First-principles data

- Al2ZnO4 spinel in #227, +3.6% (111) biaxial strain, out-of-plane dimension fixed: rigid-ion Morse (force field) strain energy per atom 37.07 meV atom⁻¹, mean biaxial stress (tension positive) 16.23 GPa
- Cd2Cu4Ge2SeSTe6 in #8, +3% equibiaxial strain in (001): r2SCAN meta-GGA strain energy per atom 13.72 meV atom⁻¹, mean biaxial stress (tension positive) 2.736 GPa
- CrLiKO4 in #82, +1% equibiaxial strain in (001): PET-MAD-S 1.6 (machine-learned potential) strain energy per atom 0.363 meV atom⁻¹, mean biaxial stress (tension positive) 0.341 GPa
- 36H-SiC, uniaxial strain ε = +4.5% along [0001]: EDIP (force field) strain energy per atom 26.00 meV atom⁻¹, stress along the uniaxial loading direction (positive for tension) 17.79 GPa
- CoRu8Nb2Ta in #8, -1.5% equibiaxial strain in (001): MACE-MPA-0 (machine-learned potential) strain energy per atom 10.11 meV atom⁻¹, mean biaxial stress (tension positive) -7.617 GPa
- Cu2Ni3Sn2 in C2/m, +1.5% biaxial strain in the (001) plane, other dimensions held: PET-OMat-S (machine-learned potential) strain energy per atom 4.835 meV atom⁻¹, mean biaxial stress (tension positive) 3.094 GPa
- AlCo5IrMo in #38, -1.5% (100) biaxial strain, out-of-plane dimension fixed: MACE-MPA-0 (machine-learned potential) strain energy per atom 8.533 meV atom⁻¹, mean biaxial stress (tension positive) -7.946 GPa
- Al4GaN5 in #87, uniaxial strain ε = -3% along [100]: PET-MAD-S 1.6 (machine-learned potential) strain energy per atom 9.039 meV atom⁻¹, stress along the uniaxial loading direction (positive for tension) -11.89 GPa